Mo(110) with one threefold-site O atom per two top-layer Mo atoms (2×1 periodicity), surface Mo atom (bonded to O and 10 Mo, and to Cl of the adsorbate; 1.1 Å below the adsorbate-free surface's top heavy atom; one of 2 alike) beside reacted AlCl3 (split into AlCl2 (on O) and Cl (on Mo)), adsorption density 0.89 nm⁻² by r2SCAN+rVV10 (remark: other products may be lower) -> interatomic distance between bonded Mo and O atoms 2.07 Å, shortest Mo–Mo bond 2.61 Å, longest Mo-Mo bond distance 3.23 Å, molybdenum–chlorine bond distance to the adsorbate 2.64 Å